Computed values

optB88-vdW//rev-vdW-DF2 predicts that the reaction Ru(cod)(CO)3* + O* → Ru(CO)3* + cyclo[CH(O)CH2CH2CHCHCH2CH2CH]* on Ru(0001) precovered with 7.5 O per nm² (1.59 nm² cell, cod: 1,5-cyclooctadiene) (remark: the same calculation in rev-vdW-DF2 missed its lab check on clean surfaces' barriers; the barrier may be far too high, as the path may not begin at the reactant's lowest pose; the path's real top is probably higher; only an estimate, as no saddle converged; the clean surface's cell may differ in width; the clean surface's value is doubtful) has a ΔΔE_TS (covered − clean, each vs. gas phase) of 1.60 eV. optB88-vdW//rev-vdW-DF2 predicts that the elementary step CH3OH* → CH3* + OH* on the Ir(111) surface precovered by acetylacetonate (3.1 per nm²) (1.61 nm² cell, acac: acetylacetonate) (remark: the same calculation in rev-vdW-DF2 missed its lab check on clean surfaces' barriers; the layer has a lower arrangement that the search missed; the search may have missed a lower arrangement of the layer; only an estimate, as no saddle converged; it binds differently on the clean surface; the clean surface's cell may differ in width) has a ΔΔE_TS (covered − clean, each vs. gas phase) of -0.23 eV.